Calculated properties

ωB97M(2)//PBE0-D3(BJ) predicts that the gas-phase reaction Al(C2H5)2I → Al(C2H5)2 + I (remark: not checked against measurements) has a reaction enthalpy Δ$_r$H at T = 298 K of 369.1 kJ/mol.

CCSD(T)//PBE0-D3(BJ) predicts that the gas-phase reaction Te(tBu)2 + H2O → Te(tBu)(OH) + isobutane (remark: not checked against measurements) has a reaction enthalpy ΔH$_r$ at T = 298 K of 24.7 kJ/mol.

r²SCAN+rVV10//PBE0-D3(BJ) gives the gas-phase reaction Ru(CH2CHCH2)2(cod) → Ru(CH2CHCH2)2 + cod (cod: 1,5-cyclooctadiene) (remark: not checked against measurements; a ground state's spin is unsure) a reaction enthalpy Δ$_r$H at T = 298 K of 251.8 kJ/mol.

optB88-vdW//PBE0-D3(BJ) predicts that the gas-phase reaction CH3CH2CCH → CH2CCH + CH3 has a reaction enthalpy Δ$_r$H at T = 298 K of 303.3 kJ/mol.

PW6B95-D3(BJ)//ωB97X-D3(BJ) predicts that the gas-phase reaction Hf(CH3O)3Cp + SiH3NHSiH3 → Hf(N(SiH3)2)(CH3O)2Cp + CH3OH (second reactant: a molecular model of an imide bridge; surface modeled: silicon nitride) (remark: not checked against measurements) has an enthalpy change of the reaction at 298 K of 33.4 kJ/mol.

r²SCAN-D4//PBE0-D3(BJ) predicts that the gas-phase reaction Ge(NMe2)4 → GeH(NMe2)3 + MeN=CH2 (remark: not checked against measurements) has a reaction enthalpy ΔH$_r$ at T = 298 K of 113.7 kJ/mol.

RPBE//PBE0-D3(BJ) predicts that the gas-phase reaction Al(CH3CH(CH2)CH3)3 → AlH(CH3CH(CH2)CH3)2 + CH3C(CH2)CH3 (remark: the same calculation in ωB97M-V missed its lab check) has a reaction enthalpy Δ$_r$H at T = 298 K of 66.4 kJ/mol.

PW6B95-D3(BJ)//ωB97X-D3(BJ) gives the gas-phase reaction between IrH(CO)$_4$ and OH yielding Ir(CO)$_4$ and H$_2$O by abstraction (remark: the same calculation in ωB97M-V missed its lab check on transition metals' reaction enthalpies; strong spin-orbit coupling is left out) an enthalpy change of the reaction at 298 K of -192.8 kJ/mol.

CCSD(T)//PBE0-D3(BJ) predicts that the gas-phase reaction ZrI4 + H2S → ZrI3(SH) + HI (remark: not checked against measurements) has a reaction enthalpy ΔH$_r$ at T = 298 K of 56.2 kJ/mol.

ωB97M-V//ωB97X-D3(BJ) predicts that the gas-phase conversion of WOCl$_4$ to WO(SiH$_3$)Cl$_3$ via silylation by SiH$_4$ with release of HCl (remark: not checked against measurements) has an enthalpy change of the reaction at 298 K of 59.9 kJ/mol, a reaction free energy ΔG at 100 °C and 1 bar of 53.6 kJ/mol, a reaction free energy ΔG at 200 °C and 1 bar of 51.9 kJ/mol, a reaction free energy ΔG at 300 °C and 1 bar of 50.1 kJ/mol and a reaction free energy ΔG at 400 °C and 1 bar of 48.1 kJ/mol.

ωB97M-V//ωB97X-D3(BJ) predicts that the homogeneous gas reaction in which IrCl(CO)$_3$ oxidatively adds H$_2$O to afford IrH(OH)Cl(CO)$_3$ (remark: this method missed its lab check on transition metals' reaction enthalpies) has an enthalpy change of the reaction at 298 K of 48.9 kJ/mol, a reaction free energy ΔG at 100 °C and 1 bar of 106.0 kJ/mol, a reaction free energy ΔG at 200 °C and 1 bar of 121.4 kJ/mol, a reaction free energy ΔG at 300 °C and 1 bar of 136.6 kJ/mol and a reaction free energy ΔG at 400 °C and 1 bar of 151.7 kJ/mol.

optB88-vdW//PBE0-D3(BJ) gives the gas-phase reaction Al(N(CH3)2)2(Me-amd) → AlH(N(CH3)2)(Me-amd) + CH3NCH2 (Me-amd: N,N'-dimethylacetamidinate) (remark: not checked against measurements) a reaction enthalpy Δ$_r$H at T = 298 K of 153.4 kJ/mol.

optB88-vdW//PBE0-D3(BJ) gives the gas-phase reaction Hdmap → CH3NCH2CH(CH3)OH + CH3 (Hdmap: 1-dimethylamino-2-propanol) (remark: not checked against measurements) a reaction enthalpy Δ$_r$H at T = 298 K of 310.9 kJ/mol.

ωB97M(2)//PBE0-D3(BJ) predicts that the gas-phase reaction WO2I2 + SiH4 → WO2HI + SiH3I (remark: not checked against measurements) has a reaction enthalpy ΔH$_r$ at T = 298 K of 64.3 kJ/mol.

optB88-vdW//PBE0-D3(BJ) gives the gas-phase reaction Al(CH3CH(CH3)O)(CH3)2 → AlH(CH3)2 + CH3C(CH3)O (remark: the same calculation in ωB97M-V missed its lab check) a reaction enthalpy Δ$_r$H at T = 298 K of 179.5 kJ/mol.

ωB97M-V//PBE0-D3(BJ) gives the gas-phase reaction IrHCl2 → IrCl + HCl (remark: not checked against measurements; spin-orbit coupling is treated only roughly) a reaction enthalpy ΔH$_r$ at T = 298 K of 221.7 kJ/mol, a ΔG (298 K, 1 bar) of 185 kJ/mol, a ΔG (500 K, 1 bar) of 159 kJ/mol and a ΔG (700 K, 1 bar) of 134 kJ/mol.

PBE0-D3(BJ)//ωB97X-D3(BJ) predicts that the ligand redistribution IrF$_6$(g) + SiH$_2$I$_2$(g) → IrF$_5$I(g) + SiH$_2$FI(g) (remark: not checked against measurements; strong spin-orbit coupling is left out) has an enthalpy change of the reaction at 298 K of -118.0 kJ/mol.

r²SCAN-D4//PBE0-D3(BJ) predicts that the gas-phase reaction Zr(OMe)4 + H2O → Zr(OH)(OMe)3 + MeOH (remark: not checked against measurements) has a reaction enthalpy ΔH$_r$ at T = 298 K of 10.4 kJ/mol.

CCSD(T)//PBE0-D3(BJ) gives the gas-phase reaction SiBr4 + H2O → SiBr3(OH) + HBr a reaction enthalpy ΔH$_r$ at T = 298 K of -23.9 kJ/mol.

ωB97M-V//ωB97X-D3(BJ) gives the gas-phase reaction Si(OCH3)3(CH2CH2CH3) + B(OH)(OSiH3)2 → Si(OCH3)2(CH2CH2CH3)(OB(OSiH3)2) + CH3OH (second reactant: a molecular model of boron's hydroxyl; surface modeled: silica) (remark: not checked against measurements) an enthalpy change of the reaction at 298 K of -9.2 kJ/mol, a reaction free energy ΔG at 100 °C and 1 bar of -2.1 kJ/mol, a reaction free energy ΔG at 200 °C and 1 bar of 0.5 kJ/mol, a reaction free energy ΔG at 300 °C and 1 bar of 3.3 kJ/mol and a reaction free energy ΔG at 400 °C and 1 bar of 6.1 kJ/mol.

PBE0-D3(BJ) predicts that the gas-phase reaction SiF3CH3 → SiF2CH2 + HF (remark: not checked against measurements) has a reaction enthalpy Δ$_r$H at T = 298 K of 427.4 kJ/mol and an entropy change on reaction at a temperature of 298 K and a pressure of 1 bar of 149 J/(mol K).

r²SCAN+rVV10//PBE0-D3(BJ) predicts that the gas-phase reaction TaI3 → TaI2 + I (remark: not checked against measurements; a ground state's spin is unsure) has a reaction enthalpy Δ$_r$H at T = 298 K of 324.6 kJ/mol.

PW6B95-D3(BJ)//ωB97X-D3(BJ) gives the gas-phase addition Ta((CH3)3CN)(N(CH3)2)3 + N2H4 → Ta((CH3)3CNH)(N(CH3)2)3(NH2NH) (remark: not checked against measurements) an enthalpy change of the reaction at 298 K of -60.1 kJ/mol.

ωB97M-V//ωB97X-D3(BJ) predicts that the gas-phase silylation Si(CH3)3(N(CH3)2) + SiH4 → CH3N(CH3)Si(CH3)2SiH3 + CH4 (remark: not checked against measurements) has an enthalpy change of the reaction at 298 K of 12.5 kJ/mol, a reaction free energy ΔG at 100 °C and 1 bar of 11.1 kJ/mol, a reaction free energy ΔG at 200 °C and 1 bar of 11.0 kJ/mol, a reaction free energy ΔG at 300 °C and 1 bar of 11.0 kJ/mol and a reaction free energy ΔG at 400 °C and 1 bar of 11.1 kJ/mol.